Simulation summary

| Crystal | Space group | Method | Lowest ω_opt(Γ) (< 0 if imaginary) [cm-1] |
|---|---|---|---|
| TaNbN2 | P-62m | GGA-PBEsol | 168.7 |
| Y4SnC2Bi | P-6m2, no. 187 | GGA-PBEsol | 43.81 |
| TaPt2Ni | Pmmn, no. 59 | EAM (force field) | 56.45 |
| Cs2CaSe2 | Ibam | GGA-PBEsol | 28.78 |
| TlHfSe2Cl | P21/m | PET-MAD-S 1.6 (machine-learned potential) | 25.67 |
| In3BAs2Sb2 | Cm | GGA-PBEsol | 33.13 |
| BaLa2SnO6 | P21/c, no. 14 | SevenNet-0 (machine-learned potential) | 17.13 |
| Rh3Ga2Al2 | R-3m, no. 166 | GGA-PBEsol | 94.28 |